Calculated properties

DLPNO-CCSD(T)/CBS//B3LYP-D4 plus ωB97M-V/SMD solvation gives the aqueous reaction NH2OH + Si2H6 → SiH2(ONH2)(SiH3) + H2 (undissociated molecules at 1 mol/L in pure water, no explicit solvent) (remark: checked against only a few measurements) a change in Gibbs energy on reaction at 25 °C of -40.4 kJ mol⁻¹.
LC-ωPBE-D3(BJ)/SMD//B3LYP-D4 predicts that H₂O₂ + Ti(NH₂)₃(NHTi(NH₂)₃) → Ti(NH₂)₄ + Ti(NH₂)₃(OOH) (in water) (in pure water, 1 M undissociated molecules, continuum solvation only) (remark: checked against only a few measurements) has a change in Gibbs energy on reaction at 25 °C of -48.7 kJ mol⁻¹.
PBE0-D3(BJ)/SMD//B3LYP-D4 gives the aqueous reaction H2O + GeH(GeH3)(SiH3)2 → H2 + Ge(OH)(GeH3)(SiH3)2 (undissociated molecules at 1 mol/L in pure water, no explicit solvent) (remark: checked against only a few measurements) a change in Gibbs energy on reaction at 25 °C of 18.9 kJ mol⁻¹.
r²SCAN-D4/SMD//B3LYP-D4 gives the aqueous reaction H2O + Ge(OH)(OGeOH) → Ge(OH)2 + Ge(OH)2 (undissociated molecules at 1 mol/L in pure water, no explicit solvent) (remark: checked against only a few measurements) a change in Gibbs energy on reaction at 25 °C of -9.1 kJ mol⁻¹.